Calculated properties

1. CaLa2Ta2N6 (I4/mmm): r2SCAN G-modulus 76.2 GPa, Young's modulus of elasticity 195 GPa, ν 0.28, calculated density 7.79 g/cc, bulk modulus B 144 GPa, elastic anisotropy index Aᵁ 0.95